{"compound": "amorphous InGaZnO4", "system": "O atom (bonded to 1 In, 1 Ga and 1 Zn; 3.12 Å from the defect) at an O vacancy holding one H (charge +1; as H on metal; the missing O was bonded to 3 In and 1 Zn; nearest metals Zn at 2.1 Å, In at 2.1 Å, In at 2.6 Å, In at 2.8 Å and Ga at 3.0 Å)", "method": "DFT-r2SCAN", "remark": "not checked against measurements; a learned potential made the glass; the structure isn't a minimum in HSE06; without the cell's charged background, about 0.2 eV higher per unit of positive charge; with the core hole its sign may differ", "initial-state O 1s core-level shift (CLS) from the mean O binding energy in the defect-free film [eV]": -0.23, "defect-induced initial-state shift in the O 1s binding energy of the same atom [eV]": 0.16}
{"compound": "amorphous In-Ga-Zn oxide (In:Ga:Zn = 3:1:1)", "system": "O atom (bonded to 2 In, 1 Ga and 1 Zn; 2.85 Å from the defect) (the lower in shift of 2 such) at an O vacancy holding one H (charge -1; as H on metal; the missing O was bonded to 3 In; nearest metals In at 1.8 Å, In at 1.9 Å, In at 2.1 Å, Ga at 3.5 Å and In at 3.7 Å)", "method": "DFT-r2SCAN", "remark": "not checked against measurements; a learned potential made the glass; it may ionize in a larger cell; metals trap two of the electrons, and in HSE06 such forms are almost never as stable as charge +1; without the cell's charged background, about 0.2 eV higher per unit of positive charge; with the core hole its sign may differ", "initial-state O 1s core-level shift (CLS) from the mean O binding energy in the defect-free film [eV]": -0.09, "defect-induced initial-state shift in the O 1s binding energy of the same atom [eV]": -0.11}
{"compound": "a-In-Ga-O (cation ratio In:Ga = 3:1)", "system": "O atom (neighbours In at 1.99 Å (which has 4 O), In at 2.05 Å (5 O), In at 2.13 Å (6 O); 2.01 Å from the defect) at an O vacancy (charge +2; the missing O was bonded to 3 In; nearest metals In at 2.2 Å, In at 2.3 Å, In at 2.3 Å, In at 3.6 Å and In at 3.6 Å)", "method": "DFT-r2SCAN", "remark": "not checked against measurements; a learned potential made the glass; without the cell's charged background, about 0.2 eV higher per unit of positive charge; with the core hole its sign may differ", "initial-state O 1s core-level shift (CLS) from the mean O binding energy in the defect-free film [eV]": 0.31, "defect-induced initial-state shift in the O 1s binding energy of the same atom [eV]": 0.84}
{"compound": "amorphous oxide with a metal composition of In:Ga:Zn = 1:3:6", "system": "O atom (bonded to 4 Zn; 3.16 Å from the defect) at an O vacancy holding one H (charge -1; as H on metal; the missing O was bonded to 1 Ga and 3 Zn; nearest metals Ga at 1.8 Å, Zn at 1.9 Å, Zn at 2.2 Å, Zn at 2.6 Å and Zn at 3.3 Å)", "method": "DFT-r2SCAN", "remark": "not checked against measurements; a learned potential made the glass; metals trap two of the electrons, and in HSE06 such forms are almost never as stable as charge +1; without the cell's charged background, about 0.2 eV higher per unit of positive charge; with the core hole its sign may differ", "initial-state O 1s core-level shift (CLS) from the mean O binding energy in the defect-free film [eV]": -0.07, "defect-induced initial-state shift in the O 1s binding energy of the same atom [eV]": 0.24}
{"compound": "amorphous oxide with a metal composition of In:Ga:Zn = 10:1:1", "system": "O atom (bonded to 3 In and 1 Ga; 3.54 Å from the defect) at an O vacancy holding two H (charge +2; as one H on metal and a hydroxyl; the missing O was bonded to 4 In; nearest metals In at 2.1 Å, In at 2.2 Å, In at 2.3 Å, In at 2.3 Å and In at 3.4 Å)", "method": "DFT-r2SCAN", "remark": "not checked against measurements; a learned potential made the glass; without the cell's charged background, about 0.2 eV higher per unit of positive charge; with the core hole its sign may differ", "initial-state O 1s core-level shift (CLS) from the mean O binding energy in the defect-free film [eV]": 0.54, "defect-induced initial-state shift in the O 1s binding energy of the same atom [eV]": 0.07}
{"compound": "amorphous oxide with a metal composition of In:Ga:Zn = 2:1:2", "system": "O atom (bonded to 2 In, 1 Ga and 1 Zn; 2.90 Å from the defect) (the lower in shift of 2 such) at an O vacancy holding one H (charge +1; as H on metal; the missing O was bonded to 2 In and 2 Zn; nearest metals Zn at 1.8 Å, Zn at 1.9 Å, In at 2.2 Å, In at 2.6 Å and Ga at 3.4 Å)", "method": "DFT-r2SCAN", "remark": "not checked against measurements; a learned potential made the glass; without the cell's charged background, about 0.2 eV higher per unit of positive charge; with the core hole its sign may differ", "initial-state O 1s core-level shift (CLS) from the mean O binding energy in the defect-free film [eV]": 0.15, "defect-induced initial-state shift in the O 1s binding energy of the same atom [eV]": -0.15}
{"compound": "amorphous oxide with a metal composition of In:Ga:Zn = 2:1:1", "system": "O atom (bonded to 1 In and 2 Ga; 3.64 Å from the defect) at an O vacancy holding one H (charge -1; as H on metal; the missing O was bonded to 1 In and 2 Ga; nearest metals Ga at 1.8 Å, In at 2.1 Å, Ga at 2.7 Å, In at 3.2 Å and Zn at 3.3 Å)", "method": "DFT-r2SCAN", "remark": "not checked against measurements; a learned potential made the glass; it may ionize in a larger cell; metals trap two of the electrons, and in HSE06 such forms are almost never as stable as charge +1; includes a lasting rearrangement of the glass; without the cell's charged background, about 0.2 eV higher per unit of positive charge; with the core hole its sign may differ", "initial-state O 1s core-level shift (CLS) from the mean O binding energy in the defect-free film [eV]": 0.17, "defect-induced initial-state shift in the O 1s binding energy of the same atom [eV]": 0.27}
{"compound": "a-In-Zn-O (cation ratio In:Zn = 1:1)", "system": "O atom (bonded to 1 In and 3 Zn; 3.14 Å from the defect) at an O vacancy holding two H (charge +2; as one H on metal and a hydroxyl; the missing O was bonded to 4 In; nearest metals In at 1.9 Å, In at 2.2 Å, In at 2.3 Å, In at 2.3 Å and Zn at 3.5 Å)", "method": "DFT-r2SCAN", "remark": "not checked against measurements; a learned potential made the glass; without the cell's charged background, about 0.2 eV higher per unit of positive charge; with the core hole its sign may differ", "initial-state O 1s core-level shift (CLS) from the mean O binding energy in the defect-free film [eV]": 0.20, "defect-induced initial-state shift in the O 1s binding energy of the same atom [eV]": 0.12}
{"compound": "a-In-Ga-O (cation ratio In:Ga = 1:1)", "system": "O atom (bonded to 3 In and 1 Ga; 3.92 Å from the defect) at interstitial H (charge +1; as a hydroxyl; nearest metals Ga at 2.5 Å, Ga at 2.7 Å, In at 2.7 Å, In at 2.7 Å and Ga at 2.8 Å)", "method": "DFT-r2SCAN", "remark": "not checked against measurements; a learned potential made the glass; without the cell's charged background, about 0.2 eV higher per unit of positive charge; with the core hole its sign may differ", "initial-state O 1s core-level shift (CLS) from the mean O binding energy in the defect-free film [eV]": -0.49, "defect-induced initial-state shift in the O 1s binding energy of the same atom [eV]": 0.17}
{"compound": "amorphous In-Ga-Zn oxide (In:Ga:Zn = 3:1:2)", "system": "O atom (bonded to 1 Ga and 2 Zn; to 1 In, 1 Ga and 1 Zn without the defect; 3.96 Å from the defect) at an O vacancy (charge +2; the missing O was bonded to 1 In, 1 Ga and 2 Zn; nearest metals Ga at 1.9 Å, In at 2.4 Å, Zn at 2.4 Å, Zn at 2.9 Å and Zn at 3.0 Å)", "method": "DFT-r2SCAN", "remark": "not checked against measurements; a learned potential made the glass; includes a lasting rearrangement of the glass; without the cell's charged background, about 0.2 eV higher per unit of positive charge; with the core hole its sign may differ", "initial-state O 1s core-level shift (CLS) from the mean O binding energy in the defect-free film [eV]": -0.53, "defect-induced initial-state shift in the O 1s binding energy of the same atom [eV]": -0.36}
{"compound": "a-Ga-Zn-O (cation ratio Ga:Zn = 5:1)", "system": "O atom (bonded to 3 Ga; 3.73 Å from the defect) at interstitial H (charge +1; as a hydroxyl; nearest metals Ga at 2.5 Å, Ga at 2.5 Å, Zn at 2.5 Å, Zn at 2.5 Å and Ga at 2.6 Å)", "method": "DFT-r2SCAN", "remark": "not checked against measurements; a learned potential made the glass; includes a lasting rearrangement of the glass; without the cell's charged background, about 0.2 eV higher per unit of positive charge; with the core hole its sign may differ", "initial-state O 1s core-level shift (CLS) from the mean O binding energy in the defect-free film [eV]": 0.50, "defect-induced initial-state shift in the O 1s binding energy of the same atom [eV]": 0.18}